Simulation summary

Within DFT-r2SCAN, tetragonal Au3BaSi (I4mm) is found to have a net moment of 0.00 μB per atom.
Within r2SCAN+rVV10, tetragonal Ba2F2Te (I4/mmm) is found to have a net moment of 0.00 μB per atom.
Within DFT-r2SCAN, Ba5Bi2O2 (P4/mmm) is found to have a shear modulus of 17 GPa and a Young's modulus of 44 GPa.
Within HSE06+D3, rhombohedral Bi2PbTe4 (R-3m) is found to have a volume of 32.5 Å³ per atom.
Within r2SCAN+rVV10, triclinic Al3Ba3N5 (P-1) is found to have a bulk modulus of 105 GPa.
kesterite-type copper zinc silicon selenide was studied in r2SCAN+rVV10, where its volume equals 20.9 Å³ per atom.
ZrCo5Si3 (P63/m) was studied in DFT-r2SCAN (remark: the magnetic order is undecided), where its net moment equals 0.19 μB per atom.
the (001) wittichenite-type Cu3S3Sb surface was studied in DFT-r2SCAN, where its surface energy equals 0.37 J/m².